DFT results

formula, space group, case, method, remark, result
Na2MgZrSe4, P2/m, -, DFT (PBEsol), doubtful, electron effective mass 0.42 m_0
Cd3SnPb2As3Sb3, Cm, -, DFT-LDA, -, volume per atom 31.2 Å^3/atom
Sc2RuZn4, P4/nmm, "(100) surface, slab thickness = 10.0 Å", DFT (PBEsol), -, vacuum work function 4.09 eV
Li2PbF6, P-31m, "(11-20) surface, 7.6 Å film", PET-MAD-S 1.6 (machine-learned potential), -, surface energy per unit area 0.91 J m⁻²
SrCaPtAl, R3m, "(11-20) surface, 8.6 Å film", TM, doubtful, N(E) within ~0.2 eV of EF 0.800 states/eV per atom
V2O5, P21/c, "N substituting for O (site 3 of 3), 10% N", rVV10, -, b-axis lattice constant 5.682 Å; average distance from the dopant site to its 2 nearest neighbors 1.811 Å
InGaAlN3, P6_3mc, "Ti substituting for In, 1 in every 8 substituted", SevenNet-0 (machine-learned potential), -, substitution energy E_sub -3.94 eV
SrAs, Immm, "(100) surface, slab thickness = 11.4 Å", DFT (PBEsol), -, surface energy per unit area 0.68 J m⁻²
NbVN2, Imm2, "(100) surface, 7.1 Å film", r2SCAN meta-GGA, -, N(E) within ~0.2 eV of EF 0.171 states/eV per atom; spin polarization P close to the Fermi level 65.13 %; largest on-site spin moment 1.599 μ_B
FePd2Cu, I4/mmm, -, DFT (PBEsol), without LO-TO splitting, highest optical phonon frequency at Γ 239 cm-1
NiSi2, Fm-3m, "Mn substituting for Si, 1 in 16", r2SCAN meta-GGA, -, lattice parameter a 5.388 Å; average distance from the dopant site to its 4 nearest neighbors 2.407 Å; relative change in volume per atom -0.071 %
Nb4W5, I4/mmm, -, DFT-LDA, -, N(E) within ~0.4 eV of EF 0.626 states/eV per atom
HgSn3SbAs, P21/m, "(010) surface, 8.2 Å film", r2SCAN meta-GGA, -, vacuum work function 4.28 eV
ordered K0.2Na0.8I, Immm, -, PET-OMat-S (machine-learned potential), -, volume per atom 37.2 Å^3/atom
Bi2O2Se, C2/c, -, r2SCAN+D4, -, calculated min. direct gap 1.642 eV
Mn5Si3-type Zr5Si3, -, "Fe substituting for Zr (8-fold site), 1 in every 20 substituted", DFT (PBEsol), -, N(E) within ~0.4 eV of EF 0.580 states/eV per atom; spin polarization P close to the Fermi level 1.94 %; net spin magnetization integrated over the cell 2.238 μ_B; largest on-site spin moment 1.990 μ_B
ScNb2O6, P2_1/c, "(010) surface, slab thickness = 9.5 Å", SevenNet-l3i5 (machine-learned potential), -, surface energy per unit area 0.77 J m⁻²
Rb2CdF2Cl2, I4/mmm, "(100) surface, slab thickness = 11.4 Å", HISS, -, calculated VBM–CBM gap 5.76 eV
HgAl2S4, I-4, -, r2SCAN+D3(BJ)-ATM, -, calculated maximum bandgap in the neighbourhood of the Fermi energy 2.567 eV; calculated energy of the lowest unoccupied state relative to the highest occupied state 2.567 eV
FeRhAl2, P4/mmm, -, MACE-MPA-0 (machine-learned potential), without LO-TO splitting, highest optical phonon frequency at Γ 331 cm-1
orthorhombic perovskite LaYO3, -, "Ta substituting for Y, 1 in every 8 substituted", r2SCAN meta-GGA, doubtful, largest on-site spin moment 0.781 μ_B
NbS, P-3m1, "In substituting for Nb, 1 in every 18 substituted", GFN1-xTB (tight binding), doubtful: it relaxed to a cell whose proportions differ from the given one's by over 8%, N(E) within ~0.4 eV of EF 1.271 states/eV per atom
ordered In0.125Ga0.875P, R3m, -, WC, -, calculated maximum bandgap in the neighbourhood of the Fermi energy 1.113 eV; calculated energy of the lowest unoccupied state relative to the highest occupied state 1.113 eV
NbNi2, P6_3/mmc, "(10-10) surface, slab thickness = 12.3 Å", HSE06 hybrid DFT, -, calculated VBM–CBM gap 0.00 eV
Sn3GeSSe7, P3m1, "Te substituting for Se (site 7 of 7), 1 in every 28 substituted", rMS-RPBEl, doubtful: it includes the strain energy of another functional's geometry, substitution energy E_sub 0.50 eV
Ta3Ni, Pm-3n, "Co substituting for Ni, 1 in every 8 substituted", r2SCAN meta-GGA, -, N(E) within ~0.4 eV of EF 0.931 states/eV per atom
TaPt, P4/mmm, "(110) surface, slab thickness = 5.9 Å", BEEF-vdW, doubtful: it includes the strain energy of another functional's geometry, surface energy per unit area 2.49 J m⁻²
Hf3GaC, Cmcm, "neutral Hf-on-Ga antisite, 30-atom cell", SCAN+rVV10, -, N(E) within ~0.4 eV of EF 0.529 states/eV per atom
Al6PAsSb4, P1, -, DD-r2SCANH, -, calculated maximum bandgap in the neighbourhood of the Fermi energy 1.624 eV; calculated energy of the lowest unoccupied state relative to the highest occupied state 1.624 eV
MnAlSi, P4/nmm, "(001) surface, slab thickness = 22.8 Å", HSE06 hybrid DFT, -, calculated VBM–CBM gap 0.00 eV
Sc2RuCo, P4/mmm, "(110) surface, slab thickness = 6.6 Å", PET-OMat-S (machine-learned potential), -, surface energy per unit area 1.74 J m⁻²
Mn2ZrWO8, Cmmm, "(010) surface, slab thickness = 3.5 Å", r2SCAN meta-GGA, not the ground state, net magnetization 0.67 Bohr magnetons per atom